TiSiC$_2$ (space group P3m1), [11-20] axis strained uniaxially by +0.75% by r²SCAN → mean strain normal to the load axis -0.234 %
InGaP$_2$ (space group P3m1), [0001] axis strained uniaxially by +3.6% by GGA-PBEsol → mean strain normal to the load axis -0.704 %
Ruddlesden-Popper strontium orthotitanate (space group I4/mmm), [001] axis strained uniaxially by -1% by GGA-PBEsol → mean strain normal to the load axis 0.264 %
kotulskite (palladium monotelluride) (space group P6$_3$/mmc), [0001] axis strained uniaxially by -2.4% by GGA-PBEsol → mean strain normal to the load axis 0.781 %
SrGaSnH (space group P3m1), [0001] axis strained uniaxially by +3% by r²SCAN → mean strain normal to the load axis -0.357 %
AlBNP (space group P3m1), [11-20] axis strained uniaxially by -1% by GGA-PBEsol → mean strain normal to the load axis 0.166 %
D022 vanadium trialuminide (space group I4/mmm), [110] axis strained uniaxially by +1.5% by r²SCAN → mean strain normal to the load axis -0.165 %
WC-type zirconium monotelluride, [0001] axis strained uniaxially by +2.4% by r²SCAN → mean strain normal to the load axis -0.953 %
T2-MgAl2C2 (space group P-3m1), -1% uniaxial strain along [11-20] by GGA-PBEsol → mean strain normal to the load axis 0.263 %
LaAl$_2$Ge$_2$ (space group P-3m1), [0001] axis strained uniaxially by -2% by GGA-PBEsol → mean strain normal to the load axis 0.704 %
tetragonal lanthanum dicarbide (space group I4/mmm), [110] axis strained uniaxially by +1% by GGA-PBEsol → mean strain normal to the load axis -0.161 %
Ge$_2$SiC (space group P-4m2), [001] axis strained uniaxially by -3% by r²SCAN → mean strain normal to the load axis 0.850 %